DFT results

| formula | system | theory | remark | result |
|---|---|---|---|---|
| α-cristobalite SiO2(101) with 4.9 single silanols per nm² | reaction O-Ta(NMe2)4* + H2O + H2O → O-Ta(NMe2)3(OH)* + HNMe2 + H2O (co-reactant's ligand exchange; following O-H* + Ta(NMe2)5 → O-Ta(NMe2)4* + HNMe2; the grafted Ta is bonded to one O of the surface), 1.63 nm² cell | rev-vdW-DF2//r2SCAN+rVV10 | r2SCAN+rVV10 missed its lab check on barriers; a barrierless path may exist | ΔE‡ relative to the adsorbed reactants 0.27 eV; barrier height measured from the separated reactants -0.89 eV; reverse barrier from the adsorbed products 0.73 eV; overall energy barrier including desorption (largest rise from any state to a subsequent one) 1.25 eV |
| germanium (100)-(2×1) whose dimers each hold one SH and one hydrogen, with all SH on the same side of the row | etch step (*Ge)2(*GeH)Ge(SH) + HF(g) → (*Ge)(*GeH)GeF(SH) + *GeH (HF breaking the Ge-Ge back bond), site atom Ge initially bonded to S (2.26 Å) and three Ge (2.45, 2.46, 2.50 Å), 1.28 nm² supercell | ωB97M-V//r2SCAN+rVV10 | r2SCAN+rVV10 missed its lab check on barriers; a lower path may exist | reaction barrier with respect to the adsorbed reactant 2.14 eV; E_TS − E_separated reactants 1.68 eV; reverse activation energy 1.23 eV |
| H-terminated Si(110) (one H per surface Si atom) | etch step (*Si)(*SiH)2Si(CH3) + H2O(g) → (*Si)(*SiH)Si(CH3)(OH) + *SiH2 (H2O breaking the Si-Si chain bond), 1.25 nm² surface cell | HSE06-D3(BJ)//r2SCAN+rVV10 with a ωB97M-V cluster correction | r2SCAN+rVV10 missed its lab check on barriers | reaction barrier measured from the adsorbed initial state 2.75 eV; energy of the transition state with respect to the infinitely separated reactants 2.59 eV; reverse activation energy 2.00 eV |
| β-phase Si3N4 (0001) surface functionalized with NH2 at 6.0 groups/nm² and NH at 6.0 groups/nm² | etch step (*N)2(*NH)SiF + HCl(g) + NH3(g) → (*N)2SiClF···*NH2 + NH3(g) (HCl adding across the Si-N back bond (to *NH), with NH3 as the proton's relay), 1.50 nm² surface cell | r2SCAN+rVV10 | this method missed its lab check on barriers; a higher saddle may lie on the way; a proton is already shared or passed in the adsorbed state; the saddle covers only a later part of the step | reaction barrier measured from the adsorbed initial state 2.91 eV |